Calculated properties

ordered In$_{0.5}$Ga$_{0.5}$Bi [P3m1] by SCAN => DOS near E$_{F}$ (about ±0.2 eV) 0.098 states/eV per atom
Nb$_{2}$LaNaO$_{6}$ [P4/mmm] by MS2 => DOS near E$_{F}$ (about ±0.2 eV) 0.283 states/eV per atom
CuAu$_{5}$Ag$_{4}$ [P2/m] by HSE06 => DOS near E$_{F}$ (about ±0.2 eV) 0.205 states/eV per atom
Pt3Ag5 [Cmmm], +6.75% shear strain between [100] and [010] by r2SCAN+SOC => DOS near E$_{F}$ (about ±0.2 eV) 0.471 states/eV per atom
PtNiPd$_{2}$Ge$_{2}$ [P-4m2], using the Pd$_{2}$CoNiGe$_{2}$ cell parameters by SCAN => DOS near E$_{F}$ (about ±0.2 eV) 0.176 states/eV per atom
dizirconium silicide [I4/mcm] by OFR2 => DOS near E$_{F}$ (about ±0.2 eV) 0.483 states/eV per atom
eta-Sn$_{4}$Au [Ccce], +3.6% axial strain along [100] at fixed cross-section by MS-B86bl => DOS near E$_{F}$ (about ±0.2 eV) 0.480 states/eV per atom
Ti3MoC4 [I4/mmm] by r2SCAN+SOC => DOS near E$_{F}$ (about ±0.2 eV) 0.287 states/eV per atom
WSnSe$_{4}$ [C2/m] by r2SCAN => DOS near E$_{F}$ (about ±0.2 eV) 0.338 states/eV per atom
Sn$_{2}$Te$_{2}$Se [Cmc2$_{1}$] by WC => DOS near E$_{F}$ (about ±0.2 eV) 0.524 states/eV per atom
Ni2CoIn2 [P3m1] by PBEsol => DOS near E$_{F}$ (about ±0.2 eV) 1.158 states/eV per atom, spin polarization ratio near the Fermi energy -55.37 %, largest local spin magnetic moment μ$_{spin}$ 1.241 μ_B
Fe3Al4 [I4/mmm] by r2SCAN => DOS near E$_{F}$ (about ±0.2 eV) 0.582 states/eV per atom, spin polarization ratio near the Fermi energy -39.13 %, largest local spin magnetic moment μ$_{spin}$ 2.463 μ_B
Cu3Au-type Cu$_{3}$Pd, -0.75% [110] uniaxial strain by WC (remark: doubtful: the k-mesh, or the interpolation on it, may be too coarse) => DOS near E$_{F}$ (about ±0.2 eV) 0.370 states/eV per atom, mean magnitude of the group velocity on the Fermi surface 7.018 10⁵ m/s
Hg$_{3}$MgSe$_{3}$Te [Pmm2] by SCAN => DOS near E$_{F}$ (about ±0.2 eV) 0.387 states/eV per atom
Hf3TiN2 [Amm2] by PBEsol => DOS near E$_{F}$ (about ±0.2 eV) 0.440 states/eV per atom
GaPd$_{5}$P [P4/mmm] by r2SCAN => DOS near E$_{F}$ (about ±0.2 eV) 0.129 states/eV per atom, shear modulus (VRH average) 68.26 GPa, Young's modulus (Voigt–Reuss–Hill average) 181.9 GPa, elastic tensor component C$_{11}$ 251.4 GPa, elastic tensor component C$_{12}$ 170.4 GPa, elastic tensor component C$_{13}$ 126.8 GPa